Simulation summary

r²SCAN gives a zirconium self-interstitial in monoclinic ZrO2 (space group P21/c) (charge state 0) (remark: such values missed their lab check, which had only other elements) an initial-state EB(defective) − EB(pristine) for Zr 3d, averaged over 2 atoms 3.3 Å from the defect center of 0.00 eV and an initial-state Zr 3d core-level binding energy shift relative to the pristine crystal for an atom 4.5 Å from the defect center of 0.17 eV.
r²SCAN predicts that F on O's site next to N on O's site in HfZrO4 (space group Pc) (polar orthorhombic phase, Hf and Zr in alternate (001) planes, charge +2, on the O site with 2 Hf at 2.04 to 2.13 Å and 1 Zr at 2.17 Å and the O site with 2 Zr at 2.04 to 2.16 Å and 1 Hf at 2.13 Å) (remark: such values missed their lab check, which had only other elements) has an initial-state Zr 3d core-level binding energy shift relative to the pristine crystal for an atom 1.8 Å from the defect center of 0.10 eV, an initial-state Zr 3d core-level binding energy shift relative to the pristine crystal for an atom 2.5 Å from the defect center of 0.14 eV, an initial-state Hf 4f core-level binding energy shift relative to the pristine crystal for an atom 2.7 Å from the defect center of 0.43 eV, an initial-state Hf 4f core-level binding energy shift relative to the pristine crystal for an atom 3.0 Å from the defect center of 0.56 eV and an initial-state Hf 4f core-level binding energy shift relative to the pristine crystal for an atom 3.6 Å from the defect center of 0.32 eV.